Computed values

DFT-r2SCAN run on Na3Ca2TaO6 [Fddd], at 300 K finished: lattice thermal conductivity within one 100 nm grain (a) = 3.3 W/(m K), lattice thermal conductivity within one 100 nm grain (b) = 3.0 W/(m K), lattice thermal conductivity within one 100 nm grain (c) = 2.7 W/(m K)